Relaxed structures from a DFT study of an ordered monolayer of the phosphonic acid C11H26NO3P (R-PO(OH)2 → RPO3H* + ½ H2, R = 11-aminoundecyl) on bare Mo(110)

They can include metastable forms, forms that only their symmetry keeps from distorting, and reference structures, such as a clean host or a free molecule. Many lattices were held, and may come from another functional. Learned potentials proposed many of the starting structures, and made any amorphous part.

A slab (11 C, 25 H, 12 Mo, 1 N, 3 O and 1 P atoms), relaxed in rev-vdW-DF2 with the first 6 atoms held:
53
Lattice="0.9076 5.1342 0 -3.6304 2.5671 0 0 0 42" pbc="T T F"
Mo -1.815 1.284 1
Mo -2.723 3.851 1
Mo 0 3.851 1
Mo 0 0 3.223
Mo -0.908 2.567 3.223
Mo -1.815 5.134 3.223
Mo -1.814 1.285 5.447
Mo -2.723 3.849 5.438
Mo 0.001 3.851 5.457
Mo -0.904 2.565 7.599
Mo -1.813 5.126 7.606
Mo 0.896 5.131 7.649
O 0.859 4.959 9.815
O -1.956 5.091 9.839
O -0.79 2.894 9.955
H -1.505 3.625 10.038
P -2.977 6.109 10.337
C 0.631 3.603 12.143
H -2.686 2.808 12.297
H -0.327 4.081 12.421
H -1.782 1.31 12.522
H -3.047 5.13 12.515
C -1.832 6.942 12.766
C -1.997 7.088 14.28
H -1.719 3.755 14.447
H 0.655 4.999 14.487
H -2.05 6.086 14.749
H -0.823 2.274 14.802
C -1.802 2.771 14.951
C -2.044 2.993 16.445
H -3.025 3.489 16.584
H -0.855 4.794 16.592
H -2.13 2.014 16.955
H 0.021 3.32 17.014
C -0.958 3.827 17.124
C -1.23 4.094 18.605
H -0.958 0.767 18.734
H -2.209 4.6 18.712
H -1.332 3.129 19.139
H -2.796 7.002 19.165
C -0.147 4.938 19.276
H -0.227 1.959 20.843
C -0.409 5.217 20.757
H -1.41 5.677 20.875
H -2.891 3.104 21.261
H -0.438 4.261 21.314
C -0.262 0.995 21.383
C -0.508 1.267 22.862
H -1.522 1.69 22.994
H -2.211 4.476 23.223
N -3.166 4.818 23.371
H 0.417 5.433 23.407
H 0.355 2.378 24.38

A slab (11 C, 25 H, 12 Mo, 1 N, 3 O and 1 P atoms), relaxed in rev-vdW-DF2 with the first 6 atoms held:
53
Lattice="0.9076 5.1342 0 -3.6304 2.5671 0 0 0 42" pbc="T T F"
Mo -1.815 1.284 1
Mo -2.723 3.851 1
Mo 0 3.851 1
Mo 0 0 3.223
Mo -0.908 2.567 3.223
Mo -1.815 5.134 3.223
Mo -1.814 1.284 5.438
Mo -2.725 3.848 5.447
Mo -0.001 3.849 5.457
Mo -0.91 2.578 7.649
Mo -1.808 5.133 7.604
Mo -2.72 7.697 7.598
O -0.757 2.661 9.826
O -1.818 5.281 9.831
O 0.633 4.909 9.948
H -0.297 5.337 10.031
P 0.512 3.332 10.336
C 0.478 3.336 12.141
H -2.795 2.516 12.314
H -0.489 3.792 12.426
H -3.194 4.85 12.474
H -1.038 6.133 12.592
C -1.99 6.66 12.795
C -2.188 6.832 14.302
H -1.896 3.49 14.457
H 0.467 4.76 14.482
H -1.016 2.006 14.841
H -2.264 5.839 14.788
C -1.992 2.514 14.975
C -2.244 2.761 16.462
H -3.224 3.264 16.586
H -1.046 4.558 16.588
H -2.34 1.79 16.988
H -0.181 3.085 17.038
C -1.158 3.6 17.135
C -1.438 3.892 18.609
H -2.412 4.412 18.7
H -0.217 5.676 18.717
H -1.558 2.937 19.158
H 0.621 4.199 19.198
C -0.349 4.729 19.278
C -0.633 5.048 20.746
H -1.59 5.602 20.82
H -0.274 1.669 20.85
H -3.099 2.739 21.334
H -0.792 4.108 21.309
C -0.425 0.722 21.408
C -0.69 1.043 22.875
H -1.617 1.65 22.958
H -2.974 5.163 23.004
H 0.036 5.238 23.428
N -3.146 4.267 23.472
H 0.303 1.926 24.453

A slab (11 C, 25 H, 12 Mo, 1 N, 3 O and 1 P atoms), relaxed in rev-vdW-DF2 with the first 6 atoms held:
53
Lattice="0.9076 5.1342 0 -3.6304 2.5671 0 0 0 42" pbc="T T F"
Mo -1.815 1.284 1
Mo -2.723 3.851 1
Mo 0 3.851 1
Mo 0 0 3.223
Mo -0.908 2.567 3.223
Mo -1.815 5.134 3.223
Mo -2.731 3.84 5.444
Mo 0.009 3.862 5.443
Mo -1.814 1.283 5.473
Mo -0.892 2.548 7.55
Mo -1.829 5.164 7.567
Mo 0.899 5.115 7.727
O -0.628 5.149 9.533
O -1.982 2.552 9.584
P -1.519 1.302 10.388
H -2.968 3.688 10.393
O -0.062 1.511 10.982
H -2.685 6.181 11.45
C -1.659 6.302 11.838
H -2.529 2.147 12.349
H -1.25 4.211 12.257
C -1.309 5.168 12.807
H -0.306 5.341 13.239
H 0.293 2.303 13.462
C -2.35 5.056 13.922
H -1.92 2.991 14.422
H -2.433 6.03 14.445
C -2.05 3.959 14.944
H -1.081 4.164 15.439
H -0.479 1.035 15.501
C -3.146 3.82 16.002
H 0.342 2.226 16.511
H -1.815 6.899 16.542
C -2.864 2.74 17.048
H -1.902 2.958 17.551
H -0.395 4.975 17.592
C 0.57 5.18 18.097
H -0.471 1.02 18.608
H -2.681 5.683 18.625
C -2.795 6.659 19.138
H -1.823 6.851 19.632
H -1.238 3.836 19.697
C -0.262 3.985 20.198
H 0.034 1.881 20.659
H -0.339 4.94 20.75
C -0.029 2.848 21.193
H -2.679 5.558 21.691
H -2.106 2.634 21.768
C -1.12 2.756 22.252
H -1.155 3.719 22.805
N -0.907 1.585 23.122
H -0.003 1.666 23.598
H -1.62 1.55 23.855

A slab (11 C, 25 H, 12 Mo, 1 N, 3 O and 1 P atoms), relaxed in rev-vdW-DF2 with the first 6 atoms held:
53
Lattice="0.9076 5.1342 0 -3.6304 2.5671 0 0 0 42" pbc="T T F"
Mo -1.815 1.284 1
Mo -2.723 3.851 1
Mo 0 3.851 1
Mo 0 0 3.223
Mo -0.908 2.567 3.223
Mo -1.815 5.134 3.223
Mo -2.722 3.852 5.424
Mo -1.814 1.283 5.462
Mo 0 3.85 5.465
Mo -0.904 2.576 7.534
Mo -0.006 0.022 7.65
Mo -1.81 5.118 7.677
O -3.494 2.543 9.808
O -2.062 5.167 9.792
H -0.719 1.051 10.52
P -1.991 6.479 10.584
O -1.399 1.668 10.983
H -0.348 3.688 11.773
C -2.931 6.36 12.107
H -2.509 4.266 12.474
H 0.784 4.769 12.62
C -2.565 5.209 13.049
H -1.56 5.376 13.479
H -0.957 2.302 13.702
C 0.028 2.502 14.165
H -3.156 3.006 14.668
H -0.075 3.472 14.691
C -3.288 3.977 15.187
H -2.315 4.19 15.673
H -0.805 6.188 15.76
C -0.744 1.271 16.254
H -0.882 2.246 16.761
H 0.587 4.35 16.797
C 0.449 5.328 17.301
H -3.124 2.979 17.799
H -1.619 5 17.854
C -0.652 5.206 18.355
H -0.277 3.144 18.893
H -0.782 6.182 18.861
C -0.387 4.122 19.401
H 0.588 4.314 19.891
H -2.461 3.878 19.968
C -1.481 4.025 20.465
H -1.191 1.924 20.94
H -1.553 4.985 21.011
C -1.25 2.894 21.468
H -3.327 2.685 22.046
H -0.269 3.037 21.963
C -2.341 2.813 22.529
H -2.375 3.783 23.071
N -2.126 1.652 23.412
H -1.22 1.736 23.883
H -1.93 6.762 24.148

A slab (22 C, 50 H, 28 Mo, 2 N, 6 O and 2 P atoms), relaxed in rev-vdW-DF2 with the first 14 atoms held:
110
Lattice="4.538 10.2683 0 -3.6304 2.5671 0 0 0 42" pbc="T T F"
Mo -1.815 1.284 1
Mo -2.723 3.851 1
Mo 0 3.851 1
Mo -0.908 6.418 1
Mo 1.815 6.418 1
Mo 0.908 8.985 1
Mo 3.63 8.985 1
Mo 0 0 3.223
Mo -0.908 2.567 3.223
Mo -1.815 5.134 3.223
Mo 0.908 5.134 3.223
Mo 0 7.701 3.223
Mo 2.723 7.701 3.223
Mo 1.815 10.268 3.223
Mo -1.806 1.282 5.413
Mo -2.717 3.84 5.463
Mo 0.003 3.849 5.47
Mo -0.919 6.412 5.452
Mo 1.821 6.424 5.472
Mo 0.898 8.986 5.479
Mo 3.621 8.985 5.468
Mo -0.001 0.014 7.534
Mo 0.912 5.097 7.62
Mo -1.787 5.171 7.623
Mo -0.031 7.724 7.573
Mo 1.832 10.287 7.571
Mo -0.88 2.526 7.653
Mo 2.722 7.729 7.763
O -0.661 5.148 9.53
O 0.652 10.297 9.491
O 1.191 7.758 9.589
O -0.611 2.602 9.881
P 0.809 9.042 10.382
H 0.523 1.825 10.544
P -0.893 3.979 10.527
H 2.284 6.518 10.566
O -2.35 3.998 11.124
O -0.575 8.816 11.144
H 2.998 9.405 11.071
H 1.217 4.252 11.516
C 2.05 9.348 11.639
H 1.715 11.486 11.799
C 0.193 4.234 11.933
H -0.157 6.375 12.02
H 2.115 8.45 12.28
C 1.841 10.619 12.471
H 0.131 3.345 12.584
C -0.093 5.52 12.719
H -0.594 0.728 12.793
H 0.911 10.528 13.064
H -1.081 5.442 13.209
H 1.966 5.865 13.247
C 3.03 10.867 13.404
H -1.914 2.706 13.694
C 0.991 5.795 13.76
H 0.55 7.915 13.888
H 3.204 9.968 14.028
C -1.694 1.814 14.313
H 1.071 4.932 14.448
H 0.415 2.241 14.565
C 0.758 7.069 14.572
H 2.846 7.561 14.824
H 1.95 11.932 14.951
C -0.48 2.09 15.202
H -0.153 6.959 15.193
H -0.902 4.191 15.51
C 1.95 7.416 15.462
H 1.495 9.523 15.688
H -0.259 1.193 15.812
C -0.658 3.299 16.12
H 2.187 6.551 16.111
H 1.451 3.738 16.334
C 1.742 8.655 16.33
H 3.834 9.163 16.536
H -1.538 3.136 16.774
C 0.566 3.594 16.986
H 0.859 8.502 16.982
C 2.958 8.988 17.193
H 0.15 5.701 17.255
H 2.483 11.079 17.486
H 0.798 2.711 17.611
H 3.221 8.106 17.81
C 0.395 4.822 17.881
H -1.134 7.857 18.074
C 2.757 10.2 18.1
H -3.324 3.027 18.276
H -0.484 4.673 18.539
C 1.622 5.135 18.736
H 1.887 10.02 18.763
C 3.984 10.536 18.947
H 1.19 7.239 19.006
H -1.069 2.345 19.263
H 1.873 4.256 19.36
C 1.439 6.36 19.632
H 0.639 12.22 19.551
H -0.083 9.353 19.802
C -0.763 1.469 19.868
H -2.302 4.552 19.978
H 0.575 6.216 20.308
C 2.668 6.678 20.478
H -1.598 1.274 20.567
C 0.477 1.83 20.681
H 2.38 8.705 20.759
H 0.111 3.839 20.999
H -0.732 8.395 21.141
H -2.865 3.55 21.324
N 2.43 7.853 21.324
N 0.214 2.982 21.549
H 3.19 7.981 21.995
H 0.984 3.133 22.202

A slab (22 C, 50 H, 28 Mo, 2 N, 6 O and 2 P atoms), relaxed in rev-vdW-DF2 with the first 14 atoms held:
110
Lattice="-9.076 2.5671 0 -0.9076 -5.1342 0 0 0 42" pbc="T T F"
Mo -2.723 -3.851 1
Mo -9.076 -1.284 1
Mo -6.353 -1.284 1
Mo -3.63 -1.284 1
Mo -0.908 -1.284 1
Mo -7.261 1.283 1
Mo -4.538 1.284 1
Mo -7.261 -2.567 3.223
Mo -4.538 -2.567 3.223
Mo -1.815 -2.567 3.223
Mo -8.168 0 3.223
Mo -5.446 0 3.223
Mo -2.723 0 3.223
Mo 0 0 3.223
Mo -6.38 -1.283 5.443
Mo -3.603 -1.282 5.439
Mo -4.541 1.28 5.445
Mo -2.705 -3.867 5.451
Mo -9.084 -1.278 5.481
Mo -0.902 -1.282 5.484
Mo -7.28 1.299 5.47
Mo -4.532 -2.576 7.496
Mo -5.466 0.024 7.543
Mo -7.242 -2.537 7.648
Mo -8.123 -0.038 7.646
Mo -2.755 -0.023 7.625
Mo -1.855 -2.549 7.66
Mo -0.012 -0.015 7.694
O -5.748 -2.583 9.435
O -4.1 0.084 9.448
O -1.893 -2.206 9.871
O -0.091 -0.273 9.949
H -8.859 -1.076 10.068
O -8.494 -0.149 10.145
P -5.242 -3.771 10.295
P -0.597 -1.619 10.459
H -3.184 -2.927 10.562
H -6.427 0.624 10.985
O -3.943 -3.353 11.092
C -5.546 0.977 11.553
H -6.74 -3.212 12.048
H -4.639 -0.936 12.05
C -0.793 -1.557 12.25
H -1.883 -3.437 12.273
H -1.61 -0.828 12.414
H -7.037 -1.034 12.646
C -5.113 -0.084 12.573
H -8.955 1.452 12.685
C -1.142 -2.908 12.893
H -9.319 -0.983 12.918
H -4.352 0.338 13.256
C -6.323 -0.581 13.362
H -6.854 0.284 13.807
H -5.412 -2.427 14.055
H -3.004 -4.476 14.2
C -1.714 -2.751 14.304
H -2.543 -2.018 14.273
H -7.889 -2.637 14.357
C -6.005 -1.586 14.468
H -1.422 -4.812 14.92
C -2.238 -4.064 14.887
H -0.95 -2.318 14.979
C -7.279 -2.118 15.124
H -5.365 -1.106 15.234
H -7.896 -1.264 15.465
H -5.486 1.234 15.989
H -7.966 0.94 16.085
H -3.65 -3.149 16.246
H -3.278 -0.472 16.152
C -2.848 -3.912 16.281
C -7.046 -3.061 16.302
C -2.507 -0.081 16.846
H -1.71 -0.849 16.872
C -7.445 1.523 16.872
H -2.084 -3.512 16.975
H -9.029 -2.769 17.116
H -6.493 -2.524 17.099
H -8.996 -0.603 17.805
H -6.543 -0.161 17.893
H -4.474 -1.603 18.109
C -7.266 0.651 18.112
C -3.112 0.073 18.241
H -3.904 0.846 18.212
C -8.576 0.039 18.606
H -2.909 -2.004 18.824
C -3.695 -1.224 18.801
H -9.32 0.842 18.773
H -2.339 0.455 18.935
H -6.811 1.253 18.923
H -0.943 -4.727 19.448
H -7.625 -1.532 19.753
C -8.425 -0.778 19.887
H -5.707 -2.699 19.976
C -4.301 -1.067 20.198
H -5.053 -0.256 20.176
C -9.716 -1.5 20.284
H -1.451 -3.325 20.401
C -4.961 -2.346 20.713
H -8.104 -0.116 20.713
H -4.206 -3.15 20.799
H -3.509 -0.744 20.902
H -8.794 -2.86 21.537
N -9.66 -2.306 21.507
H -6.337 -1.292 22.002
C -5.661 -2.163 22.056
H -9.635 -1.693 22.326
H -4.998 0.945 22.348
N -6.482 -3.344 22.378
H -4.899 -1.935 22.832
H -6.848 -3.279 23.331

A slab (22 C, 50 H, 28 Mo, 2 N, 6 O and 2 P atoms), relaxed in rev-vdW-DF2 with the first 14 atoms held:
110
Lattice="-9.076 2.5671 0 -0.9076 -5.1342 0 0 0 42" pbc="T T F"
Mo -2.723 -3.851 1
Mo -9.076 -1.284 1
Mo -6.353 -1.284 1
Mo -3.63 -1.284 1
Mo -0.908 -1.284 1
Mo -7.261 1.283 1
Mo -4.538 1.284 1
Mo -7.261 -2.567 3.223
Mo -4.538 -2.567 3.223
Mo -1.815 -2.567 3.223
Mo -8.168 0 3.223
Mo -5.446 0 3.223
Mo -2.723 0 3.223
Mo 0 0 3.223
Mo -2.708 -3.864 5.456
Mo -5.437 -3.839 5.455
Mo -9.075 -1.285 5.462
Mo -6.354 -1.266 5.452
Mo -3.637 -1.287 5.468
Mo -0.905 -1.287 5.474
Mo -7.267 1.281 5.46
Mo -4.536 -2.603 7.568
Mo -1.789 -2.574 7.611
Mo -7.245 -2.537 7.586
Mo -8.189 -0.02 7.63
Mo -5.429 0.05 7.63
Mo -2.766 -0.029 7.613
Mo -0.004 -0.01 7.659
O -2.39 -1.326 9.433
O -7.572 -1.387 9.49
O -5.418 -0.008 9.912
O -0.187 -0.037 9.873
H -5.856 -3.394 10.227
H -0.583 -3.088 10.363
O -5.396 -2.51 10.356
P -6.302 -1.174 10.361
P -1.257 -0.97 10.443
O -0.658 -2.34 11.017
H -2.656 0.594 11.504
H -8.318 -2.57 11.725
C -2.024 -0.227 11.893
H -3.571 -1.733 11.997
C -6.897 -0.96 12.04
H -7.574 -0.089 12.002
C -7.653 -2.204 12.53
H -1.235 0.237 12.512
H -6.929 -3.016 12.737
C -2.848 -1.25 12.681
H -6.053 -0.705 12.7
H -2.179 -2.056 13.031
H -9.272 -1.185 13.525
H -4.302 0.112 13.554
H -8.814 1.438 13.564
C -8.489 -1.926 13.779
H -4.978 -2.333 13.902
C -3.595 -0.675 13.884
C -8.226 1.949 14.351
C -4.336 -1.789 14.622
H -7.862 -1.448 14.556
H -2.886 -0.173 14.57
H -7.434 1.23 14.641
H -3.594 -2.535 14.97
H -1.742 -4.75 15.264
H -1.277 -2.104 15.356
H -5.954 -0.621 15.471
C -9.12 2.231 15.556
H -6.462 -3.09 15.723
C -5.189 -1.348 15.808
C -0.689 -1.59 16.141
H -9.437 -2.393 16.34
H -8.971 0.261 16.435
C -5.868 -2.541 16.48
H -4.564 -0.807 16.545
H -5.09 -3.253 16.818
H -2.382 -0.594 17.043
H -2.78 -3.097 17.164
H -7.565 -1.492 17.323
C -1.584 -1.301 17.343
H -7.069 1.161 17.535
C -6.768 -2.185 17.659
C -2.214 -2.554 17.946
H -0.997 -0.774 18.12
H -1.412 -3.248 18.266
C -6.493 1.716 18.302
H -6.187 -1.626 18.418
H -5.69 1.025 18.626
H -3.948 -1.585 18.795
H -4.294 -4.085 18.972
C -3.136 -2.261 19.129
H -9.109 -2.411 19.153
H -8.562 0.207 19.314
C -7.404 2.029 19.487
C -3.746 -3.516 19.749
H -2.581 -1.702 19.904
H -2.942 -4.19 20.104
C -8.042 0.785 20.103
H -7.742 -2.561 20.264
H -7.255 0.123 20.511
H -5.47 -2.504 20.563
H -0.715 -0.738 20.812
H -4.852 0.159 20.788
C -4.695 -3.213 20.913
H -1.037 -3.205 21.065
C -9.042 1.118 21.214
N -4.461 0.767 21.514
H -4.139 -2.693 21.713
N -0.686 -2.583 21.8
H -3.799 0.198 22.047
H -8.525 1.647 22.032
H -9.137 -0.577 22.384

A slab (22 C, 50 H, 28 Mo, 2 N, 6 O and 2 P atoms), relaxed in rev-vdW-DF2 with the first 14 atoms held:
110
Lattice="4.538 10.2683 0 -3.6304 2.5671 0 0 0 42" pbc="T T F"
Mo -1.815 1.284 1
Mo -2.723 3.851 1
Mo 0 3.851 1
Mo -0.908 6.418 1
Mo 1.815 6.418 1
Mo 0.908 8.985 1
Mo 3.63 8.985 1
Mo 0 0 3.223
Mo -0.908 2.567 3.223
Mo -1.815 5.134 3.223
Mo 0.908 5.134 3.223
Mo 0 7.701 3.223
Mo 2.723 7.701 3.223
Mo 1.815 10.268 3.223
Mo -1.818 1.286 5.443
Mo -0.902 6.414 5.419
Mo -2.725 3.849 5.472
Mo 0.008 3.859 5.468
Mo 1.81 6.408 5.469
Mo 0.908 8.984 5.467
Mo 3.63 8.986 5.456
Mo 0.904 5.136 7.541
Mo 0.003 0.008 7.606
Mo -0.933 2.56 7.608
Mo 2.72 7.704 7.58
Mo 1.813 10.255 7.647
Mo -1.797 5.149 7.688
Mo -0.005 7.687 7.704
O -0.938 2.434 9.796
O -1.996 5.073 9.835
O 2.833 7.749 9.873
O 0.037 7.973 9.866
O 1.738 10.002 9.917
H -2.389 2.475 10.131
O -3.353 2.852 10.144
H 2.736 8.752 10.051
P 0.361 1.883 10.389
P 0.396 9.364 10.363
H -0.253 4.285 11.799
H 1.461 4.046 12.115
C 0.309 2.211 12.16
H 3.616 8.979 12.247
C 0.345 9.405 12.168
C 0.454 3.719 12.435
H 1.675 11.091 12.429
H -0.658 1.83 12.54
H 1.065 8.654 12.542
H -0.661 9.06 12.465
H -2.526 4.203 12.665
C 0.65 10.8 12.726
H -0.346 6.126 13.59
C 0.223 4.059 13.908
H 1.371 5.892 13.941
H -0.787 3.715 14.212
C 0.356 5.549 14.224
H 3.657 10.442 14.178
C 0.497 10.908 14.243
H -2.797 2.398 14.427
H 0.932 3.486 14.538
H 3.113 8.008 14.537
H 1.203 10.22 14.747
C 0.723 12.341 14.722
H -0.479 7.936 15.43
C 0.107 5.868 15.698
H 1.243 7.709 15.759
H -0.907 1.809 16.032
H -0.904 5.513 15.984
C 0.234 7.351 16.044
C 4.17 9.993 16.222
H -2.814 4.098 16.298
H 0.814 5.286 16.322
H 3.162 9.65 16.525
C -0.192 1.192 16.612
H 1.256 11.933 16.786
H 3.038 7.145 17.284
C -0.004 7.644 17.525
H 1.13 9.484 17.603
H -0.945 3.546 17.846
H -1.013 7.283 17.81
C 0.122 9.122 17.889
C -0.378 1.474 18.101
H 0.783 3.296 18.111
H 0.709 7.054 18.134
H -1.376 1.123 18.428
C -0.219 2.954 18.439
H 0.351 0.879 18.684
H 2.943 8.913 19.137
C -0.11 9.401 19.374
H 1.038 11.23 19.484
H -0.916 5.358 19.615
H 2.509 6.481 19.659
C 3.649 8.311 19.739
C -0.399 3.278 19.922
H 0.806 5.077 19.891
H 0.605 8.807 19.974
C -0.202 4.763 20.22
H -1.403 2.948 20.252
H 0.321 2.683 20.518
C 3.392 8.581 21.217
H -0.149 0.112 21.293
H -0.704 7.143 21.369
H 2.384 8.218 21.488
N 3.446 10.029 21.49
C -0.369 5.128 21.69
H 0.493 10.561 21.812
N -0.061 6.549 21.902
H -1.391 4.836 22.022
H 0.339 4.535 22.298
H 3.275 10.21 22.483
H -0.172 6.807 22.886

A slab (22 C, 50 H, 28 Mo, 2 N, 6 O and 2 P atoms), relaxed in rev-vdW-DF2 with the first 14 atoms held:
110
Lattice="4.538 10.2683 0 -3.6304 2.5671 0 0 0 42" pbc="T T F"
Mo -1.815 1.284 1
Mo -2.723 3.851 1
Mo 0 3.851 1
Mo -0.908 6.418 1
Mo 1.815 6.418 1
Mo 0.908 8.985 1
Mo 3.63 8.985 1
Mo 0 0 3.223
Mo -0.908 2.567 3.223
Mo -1.815 5.134 3.223
Mo 0.908 5.134 3.223
Mo 0 7.701 3.223
Mo 2.723 7.701 3.223
Mo 1.815 10.268 3.223
Mo 0.008 3.849 5.414
Mo -2.732 3.851 5.468
Mo -0.902 6.409 5.463
Mo 1.818 6.415 5.469
Mo 0.895 8.98 5.453
Mo 3.635 8.991 5.472
Mo 2.712 11.553 5.479
Mo -1.816 5.148 7.535
Mo -0.892 2.585 7.571
Mo 0.031 7.738 7.622
Mo 2.728 7.663 7.619
Mo 1.785 10.292 7.573
Mo 0.934 5.093 7.655
Mo -0.001 0.031 7.761
O -2.076 2.601 9.488
O 1.157 7.714 9.531
O 2.996 10.328 9.6
O 1.215 5.169 9.883
P 2.611 11.616 10.383
P 0.931 6.545 10.528
H -1.282 6.957 10.547
H 0.454 11.687 10.565
H 0.259 1.71 11.079
O -0.525 6.562 11.127
O 1.223 11.398 11.139
H -0.591 9.402 11.511
C -0.691 1.658 11.644
H -1.029 3.797 11.785
C 2.019 6.805 11.933
H 1.648 8.942 12.028
H -0.629 0.765 12.291
C -0.902 2.935 12.465
H 1.969 5.913 12.58
C 1.724 8.085 12.723
H 1.201 3.318 12.78
H -1.83 2.849 13.059
H 0.739 7.997 13.217
H 0.151 11.012 13.243
C 0.289 3.192 13.393
H -0.111 5.303 13.67
C 2.81 8.369 13.761
H 2.359 10.486 13.886
H 0.465 2.298 14.023
C 0.104 4.413 14.294
H 2.898 7.508 14.449
H -1.416 7.399 14.552
C 2.573 9.643 14.571
H 1.03 12.706 14.817
H -0.792 4.27 14.93
C 1.316 4.687 15.186
H 1.664 9.531 15.194
H 0.907 6.792 15.489
C 3.765 9.998 15.457
H -1.228 1.838 15.67
H 1.53 3.791 15.8
C 1.141 5.899 16.101
H 4.004 9.138 16.112
C -0.98 0.974 16.318
H -0.377 8.887 16.324
H -2.52 4.057 16.521
H 0.258 5.743 16.751
C 2.364 6.185 16.972
H 2.675 11.094 16.97
C 0.235 1.313 17.179
H 1.962 8.296 17.238
H -0.247 3.405 17.467
H -1.045 7.868 17.599
H -3.13 3.002 17.798
C 2.201 7.415 17.865
C 0.029 2.528 18.083
H 0.676 10.436 18.057
H -1.517 5.633 18.262
H 1.321 7.272 18.524
H -0.841 2.346 18.745
C -0.199 10.288 18.72
C 1.253 2.869 18.932
H 3.007 9.827 18.99
H 0.731 4.945 19.25
H 0.046 9.407 19.344
H -2.088 4.554 19.535
C 3.256 8.947 19.615
H 1.736 11.935 19.777
C 1.038 4.069 19.854
H -0.502 7.156 19.973
H 2.393 8.805 20.294
H 0.201 3.87 20.55
C 0.859 11.827 20.456
H -0.327 1.018 20.746
C -1.357 6.999 20.672
H 1.911 6.443 20.989
H 1.091 10.974 21.116
H -1.069 6.152 21.317
N 4.258 10.433 21.308
N 2.005 5.584 21.539
H -3.148 2.853 21.977
H -0.86 8.3 22.2

A slab (11 C, 25 H, 16 Mo, 1 N, 3 O and 1 P atoms), relaxed in rev-vdW-DF2 with the first 8 atoms held:
57
Lattice="-5.4456 0 0 -0.9076 -5.1342 0 0 0 42" pbc="T T F"
Mo -5.446 -3.851 1
Mo -2.723 -3.851 1
Mo -3.63 -1.284 1
Mo -0.908 -1.284 1
Mo -4.538 -2.567 3.223
Mo -1.815 -2.567 3.223
Mo -2.723 0 3.223
Mo 0 0 3.223
Mo -5.456 -3.862 5.451
Mo -2.715 -3.843 5.455
Mo -3.63 -1.284 5.453
Mo -0.908 -1.28 5.467
Mo -6.344 -5.132 7.64
Mo -3.636 -5.103 7.606
Mo -4.541 -2.595 7.581
Mo -1.809 -2.552 7.637
O -4.866 -1.471 9.5
O -2.32 -1.136 9.474
H -3.074 -3.641 9.961
P -3.552 -1.589 10.313
O -3.278 -3.088 10.788
H -5.628 -4.06 11.083
C -5.692 -4.751 11.941
C -3.682 -0.681 11.86
H -0.331 -0.098 11.877
H -2.696 -0.212 12.023
H -1.006 -2.132 12.603
H -3.813 -1.434 12.656
C -5.542 -3.981 13.254
H -4.512 -3.575 13.302
H -2.122 -3.227 13.42
C -1.087 -2.837 13.453
H -5.623 -4.686 14.105
H -1.75 -0.22 14.201
C -0.852 -2.104 14.774
H -5.257 -1.72 14.797
H -2.858 -1.333 15.011
C -1.818 -0.95 15.03
H -0.917 -2.827 15.609
H -3.408 -3.498 15.769
H -1.447 -4.965 16.366
C -1.573 -0.231 16.355
H -4.499 -4.628 16.574
C -3.466 -4.225 16.603
H -1.623 -0.952 17.192
H -4.204 -1.651 17.32
C -3.249 -3.495 17.928
H -2.226 -3.073 17.953
H -5.294 -2.787 18.122
C -4.266 -2.377 18.154
H -3.296 -4.222 18.762
H -5.928 -5.028 18.902
C -4.078 -1.638 19.474
H -3.039 -1.246 19.525
N -5.115 -0.606 19.632
H -4.186 -2.353 20.31
H -5.01 -0.119 20.526

A slab (11 C, 25 H, 16 Mo, 1 N, 3 O and 1 P atoms), relaxed in rev-vdW-DF2 with the first 8 atoms held:
57
Lattice="-5.4456 0 0 -0.9076 -5.1342 0 0 0 42" pbc="T T F"
Mo -5.446 -3.851 1
Mo -2.723 -3.851 1
Mo -3.63 -1.284 1
Mo -0.908 -1.284 1
Mo -4.538 -2.567 3.223
Mo -1.815 -2.567 3.223
Mo -2.723 0 3.223
Mo 0 0 3.223
Mo -5.446 -3.851 5.454
Mo -2.724 -3.847 5.466
Mo -3.623 -1.276 5.454
Mo -0.919 -1.295 5.451
Mo -3.623 -5.125 7.639
Mo -1.805 -2.564 7.646
Mo -4.54 -2.539 7.599
Mo -0.01 -0.026 7.577
O -1.245 -3.977 9.49
O -4.138 -3.732 9.459
H -4.092 -1.074 9.943
P -5.382 -4.144 10.302
O -4.271 -0.516 10.775
H -0.43 -2.234 11.58
C -5.454 -3.222 11.837
H -3.36 -2.69 11.763
H -0.738 -3.732 12.491
C -4.083 -3.058 12.511
H -3.711 -4.042 12.85
H -2.219 -1.176 13.302
H -4.711 -1.181 13.367
C -4.141 -2.075 13.682
C -2.758 -1.632 14.157
H -4.705 -2.52 14.524
H -2.16 -2.514 14.458
H -1.852 -4.775 14.877
H -4.365 -4.913 15.027
C -2.815 -0.636 15.313
C -1.445 -0.116 15.745
H -0.799 -0.968 16.031
H -3.317 -1.107 16.18
H -0.577 -3.223 16.442
H -3.079 -3.409 16.616
C -2.422 -4.254 16.902
C -1.053 -3.715 17.315
H -5.83 -4.553 17.588
H -2.914 -4.732 17.772
H -4.737 -1.655 17.978
H -1.788 -1.89 18.222
C -1.109 -2.725 18.477
C -5.178 -2.174 18.849
H -4.504 -3.018 19.088
H -1.558 -3.228 19.358
H -0.483 -0.387 19.804
C -5.218 -1.205 20.024
N -3.894 -0.601 20.246
H -3.194 -1.333 20.398
H -5.615 -1.74 20.916
H -3.896 -0.014 21.083
